PBEsol on r2SCAN geometries run on WSi2 (I4/mmm), Au migration by the vacancy mechanism, on Si's site, paired with a vacancy of Si (remark: not checked against measurements; activation energies built on it missed their lab check) finished: migration barrier within the (001) plane = 0.64 eV, upper bound on the 3D migration barrier = 1.71 eV, peak energy of the highest impurity–vacancy exchange step, measured from the most strongly bound impurity–vacancy pair = 0.49 eV
PBEsol on r2SCAN geometries run on molybdenum disilicide (I4/mmm), vacancy-mediated migration of titanium, on the Mo sublattice, in a pair with one Mo vacancy (remark: not checked against measurements; a structure wasn't relaxed in its final electronic state; an upper bound; activation energies built on it missed their lab check) finished: migration barrier within the (001) plane = 6.05 eV, upper bound on the 3D migration barrier = 8.87 eV, peak energy of the highest impurity–vacancy exchange step, measured from the most strongly bound impurity–vacancy pair = 4.50 eV
optB86b-vdW on r2SCAN geometries run on niobium carbide (Fm-3m), vacancy-mediated migration of cobalt, on the Nb sublattice, in a pair with one Nb vacancy (remark: not checked against measurements; a lower path may be missing; activation energies built on it missed their lab check) finished: activation energy for migration in three dimensions = 3.76 eV, peak energy of the highest impurity–vacancy exchange step, measured from the most strongly bound impurity–vacancy pair = 1.08 eV
RPBE run on copper dialuminide (I4/mcm), copper-site vacancy (remark: the same calculation in r2SCAN missed its lab check on diffusion in compounds) finished: basal-plane migration energy = 1.17 eV, activation enthalpy of diffusion perpendicular to c, ΔHf + ΔHm, at stoichiometry and 300 °C = 1.95 eV, migration barrier along c = 0.69 eV, c-axis diffusion activation energy Q, E_f + Em, stoichiometric composition at 300 °C = 1.46 eV
optB86b-vdW on r2SCAN geometries run on tantalum (Im-3m), interstitial ruthenium diffusion (remark: not checked against measurements; a lower path may be missing; activation energies built on it missed their lab check) finished: activation energy for migration in three dimensions = 0.23 eV
DFT-r2SCAN run on Si(ads) on the CsCl-type RuSi(110) surface (Ru/Si termination), unreconstructed surface (remark: this method missed its lab check on pure metals' adatoms) finished: diffusion barrier Em along [001] = 0.43 eV, ΔEf + ΔEm for diffusive transport along [001], stoichiometric crystal at 300 °C = 0.60 eV, Em⊥, migration barrier perpendicular to the [001] direction = 0.32 eV, sum of formation and migration energies for diffusion across [001], stoichiometric composition at 300 °C = 0.48 eV
DFT-r2SCAN run on tantalum carbide (Fm-3m), interstitial gold diffusion (remark: not checked against measurements) finished: activation energy for migration in three dimensions = 3.38 eV, formation energy of the highest transition state for Au migration, referenced to bulk Au = 13.70 eV, true interstitial energy above the ground-state configuration on a host lattice site = 1.49 eV, direct interstitial hopping barrier (no intermediate substitutional configuration) = 1.89 eV
DFT-PBEsol run on tantalum disilicide (P6222), silicon-site vacancy (remark: the same calculation in r2SCAN missed its lab check on diffusion in compounds) finished: basal-plane migration energy = 0.52 eV, activation enthalpy of diffusion perpendicular to c, ΔHf + ΔHm, at stoichiometry and 300 °C = 2.62 eV, migration barrier along c = 0.88 eV, c-axis diffusion activation energy Q, E_f + Em, stoichiometric composition at 300 °C = 2.97 eV
DFT-PBEsol run on diffusion of the Ti vacancy along the coincidence interface of C54 TiSi2(001) with Si-terminated 3C-SiC(111), matched at 3:7 surface cells, rotated by 10.7°, SiC strained by 1.6% and 1%, with a the shortest axis and c the longest (remark: the same calculation in r2SCAN missed its lab check; an idealized interface; may depend on the cell's width) finished: diffusion barrier along [110] = 3.25 eV, migration barrier in the plane, perpendicular to [110] = 3.25 eV, lowest-direction migration energy relative to bulk = -0.59 eV, migration barrier in the easiest direction minus the bulk's, plus the segregation energy = -2.58 eV
DFT-PBEsol run on zirconium monosilicide (Cmcm), Si_Zr-V_Zr pair (remark: the same calculation in r2SCAN missed its lab check on diffusion in compounds; a lower path may exist) finished: activation energy for migration along [100] = 2.71 eV, activation energy for diffusion along a (formation + migration), stoichiometric crystal at 300 °C = 7.93 eV, a-direction migration barrier Em (reference: lowest metastable intermediate on the path) = 2.63 eV, migration barrier along b = 3.29 eV, Qb (formation plus migration), stoichiometric composition at 300 °C = 8.52 eV, migration barrier along the b axis relative to the lowest metastable state on the path = 3.22 eV
PBEsol on r2SCAN geometries run on Hf (P63/mmc), W migration by the vacancy mechanism, on Hf's site, paired with a vacancy of Hf (remark: not checked against measurements) finished: migration barrier within the (001) plane = 0.85 eV, upper bound on the 3D migration barrier = 1.00 eV, peak energy of the highest impurity–vacancy exchange step, measured from the most strongly bound impurity–vacancy pair = 0.85 eV, impurity–vacancy binding energy (positive if attractive) = 0.13 eV
HSE06 on r2SCAN geometries run on niobium nitride (P-6m2), interstitial cobalt diffusion (remark: not checked against measurements; a hybrid on so coarse a k-mesh is unreliable in a metal) finished: activation energy for migration in three dimensions = 3.78 eV
DFT-HSE06 run on diffusion of the interstitial H in bulk diamond-cubic Si, net charge 0 e (remark: not checked against measurements) finished: energy barrier for migration = 0.40 eV
DFT-PBEsol run on AlCu (C2/m), copper-site vacancy, β = 125° (remark: the same calculation in r2SCAN missed its lab check on diffusion in compounds) finished: activation energy for migration along [100] = 1.33 eV, activation energy for diffusion along a (formation + migration), stoichiometric crystal at 300 °C = 1.71 eV, migration barrier along b = 1.33 eV, Qb (formation plus migration), stoichiometric composition at 300 °C = 1.71 eV
DFT-HSE06 run on monoclinic zirconia (P21/c), interstitial palladium diffusion, path: the lowest for long-range travel within one plane, charge 0 (remark: not checked against measurements) finished: diffusion energy barrier = 2.36 eV, ΔVm (> 0 if the migration barrier rises under compression) = 10.8 Å3, dE_m/dε for in-plane biaxial strain, (001) plane (ε > 0 in tension) = -124 meV/%, dE_m/dε (uniaxial stress ∥ [100], tensile ε > 0) = -35 meV/%
DFT-r2SCAN run on AlZr3 (Pm-3m), aluminum-site vacancy (remark: this method missed its lab check on diffusion in compounds) finished: diffusion energy barrier = 2.25 eV, sum of defect formation energy and migration barrier, stoichiometric crystal at 300 °C = 4.64 eV
RPBE run on hafnium vacancy on the Hf/Si-terminated (001) face of HfSi in the FeB structure, most stable termination, unreconstructed (remark: the same calculation in r2SCAN missed its lab check on pure metals' adatoms; a lower path may exist; this ideal face wouldn't be stable in equilibrium) finished: Em⊥, migration barrier perpendicular to the [010] direction = 3.28 eV, sum of formation and migration energies for diffusion across [010], stoichiometric composition at 300 °C = 3.88 eV
DFT-PBEsol run on ZB gallium arsenide, interstitial lithium diffusion, path: the lowest for long-range travel, charge +1 finished: diffusion energy barrier = 0.49 eV
DFT-r2SCAN run on molybdenum (Im-3m), vacancy-mediated migration of hafnium, on the Mo sublattice, in a pair with one Mo vacancy (remark: not checked against measurements) finished: activation energy for migration in three dimensions = 1.42 eV, peak energy of the highest impurity–vacancy exchange step, measured from the most strongly bound impurity–vacancy pair = 0.96 eV, impurity–vacancy binding energy (positive if attractive) = 0.09 eV
RPBE on r2SCAN geometries run on zirconium nitride (Fm-3m), interstitial tungsten diffusion (remark: not checked against measurements) finished: activation energy for migration in three dimensions = 1.52 eV, formation energy of the highest transition state for W migration, referenced to bulk W = 11.78 eV
RPBE run on the Cu adatom on fcc Cu(311), in a larger cell of 165 sites, ideal cut (remark: the same calculation in r2SCAN missed its lab check) finished: diffusion barrier Em along [0-11] = 0.28 eV, Em⊥, migration barrier perpendicular to the [0-11] direction = 0.84 eV
DFT-HSE06 run on α-Al2O3 (R-3c), F migration by the vacancy mechanism, path: the lowest for long-range travel, on O's site, paired with a vacancy of O, charge +3 (remark: the pair may not be bound; not checked against measurements) finished: diffusion energy barrier = 1.52 eV
RPBE run on Al5W (P6322), interstitial tungsten (remark: the same calculation in r2SCAN missed its lab check on diffusion in compounds; its lowest form is W on Al's site plus Al interstitial; a lower path may exist; may depend on the cell's size) finished: basal-plane migration energy = 1.09 eV, activation enthalpy of diffusion perpendicular to c, ΔHf + ΔHm, at stoichiometry and 300 °C = 6.79 eV, saddle-point energy relative to the unreconstructed defect, in the basal plane = 0.33 eV, migration barrier along c = 1.09 eV, c-axis diffusion activation energy Q, E_f + Em, stoichiometric composition at 300 °C = 6.79 eV, Em (∥ c) from the lowest metastable minimum on the path = 0.77 eV
DFT-PBEsol run on fcc iridium (Fm-3m), iridium-vacancy-assisted migration of iridium-site zinc, path: the lowest for long-range travel finished: diffusion energy barrier = 2.54 eV
PBEsol on r2SCAN geometries run on CoSi2 (Fm-3m), Cu migration by the vacancy mechanism, on Co's site, paired with a vacancy of Co (remark: not checked against measurements; an upper bound; activation energies built on it missed their lab check) finished: activation energy for migration in three dimensions = 2.67 eV, peak energy of the highest impurity–vacancy exchange step, measured from the most strongly bound impurity–vacancy pair = 1.40 eV
PBEsol on r2SCAN geometries run on pentatitanium trisilicide (P63/mcm), interstitial lithium diffusion (remark: not checked against measurements) finished: diffusion barrier along [001] = 0.22 eV, activation energy for migration in three dimensions = 2.22 eV, formation energy of the highest transition state for Li migration, referenced to bulk Li = 2.10 eV
HSE06 on r2SCAN geometries run on tungsten carbide (P-6m2), interstitial ruthenium diffusion (remark: not checked against measurements; a hybrid on so coarse a k-mesh is unreliable in a metal) finished: migration barrier within the (001) plane = 1.16 eV
RPBE run on Si adatom on Hf2Si(110) (CuAl2-type, Hf-terminated), outermost atoms shifted to the lowest-energy configuration found without enlarging the as-cut cell (remark: the same calculation in r2SCAN missed its lab check on pure metals' adatoms; this form of the face wouldn't be stable in equilibrium; the path runs obliquely to this direction) finished: diffusion barrier Em along [1-1-1] = 0.90 eV, ΔEf + ΔEm for diffusive transport along [1-1-1], stoichiometric crystal at 300 °C = 1.09 eV, Em⊥, migration barrier perpendicular to the [1-1-1] direction = 0.90 eV, sum of formation and migration energies for diffusion across [1-1-1], stoichiometric composition at 300 °C = 1.09 eV
RPBE+D4 run on diffusion of the Al vacancy along the coincidence interface of Al-terminated θ-CuAl2(001) with two sheets of graphene, matched at 3:20 surface cells, rotated by 15°, graphene strained by 3.5% and -0.4% (remark: the same calculation in r2SCAN missed its lab check; an idealized interface; its dispersion energy is unsure) finished: diffusion barrier along [010] = 0.75 eV, diffusion barrier along [-100] = 0.75 eV, lowest-direction migration energy relative to bulk = 0.13 eV, migration barrier in the easiest direction minus the bulk's, plus the segregation energy = -0.72 eV
DFT-PBEsol run on Al vacancy on Al/Nb-terminated D022 Al3Nb(112), unreconstructed surface (remark: the same calculation in r2SCAN missed its lab check on pure metals' adatoms; its lowest form is Nb vacancy plus Nb on Al's site) finished: diffusion barrier Em along [11-1] = 1.65 eV, ΔEf + ΔEm for diffusive transport along [11-1], stoichiometric crystal at 300 °C = 3.11 eV, barrier height for diffusion in the [11-1] direction (lowest metastable state on the path taken as zero) = 1.14 eV, Em⊥, migration barrier perpendicular to the [11-1] direction = 1.29 eV, sum of formation and migration energies for diffusion across [11-1], stoichiometric composition at 300 °C = 2.75 eV, migration barrier across [11-1] relative to the lowest metastable state on the path = 0.77 eV
DFT-PBEsol run on diffusion of the interstitial H in bulk L12 Al3Sc (remark: not checked against measurements) finished: energy barrier for migration = 0.20 eV
RPBE run on the Rh adatom on Al-terminated CsCl-type RhAl(111), ideal cut, lowest-energy termination (remark: the same calculation in r2SCAN missed its lab check on pure metals' adatoms; this ideal face wouldn't be stable in equilibrium) finished: migration energy Em = 1.90 eV